Calculated properties

Si(110), with one H on each top Si atom, after replacing 7.2 H per nm² by Br, 1.25 nm² cell | r²SCAN+rVV10 (remark: a rebuilt layer, which a real surface needn't reach; from a provisional projection) | mean ICOHP of the intact back bonds to Si before the modification (surface Si bonded to 1 Br of the added atoms): -5.57 eV | mean ICOHP of the intact back bonds to Si after the modification (surface Si bonded to 1 Br of the added atoms): -5.42 eV